DFT results

GGA-PBEsol run on α-cristobalite SiO2(101) with 4.9 single silanols per nm², band of the bend of OH bonded to Si (mixed with the Si-O stretch of OH bonded to Si; motion of the slab's own bonds; the lower in wavenumber of 2 such; one mode per cell) at the reacting site after the step O-SiMe3* + [AlMe2(OiPr)]2 → O-Al2Me3(OiPr)2* + SiMe4 (earlier: SiMe3(NMe2) binds at O-H and loses NMe2 as HNMe2), 1.6 nm² cell (remark: not checked against measurements; the product may have lower forms; rough, from few k-points) finished: infrared intensity (per cell, summed over both in-plane directions) = 93 km/mol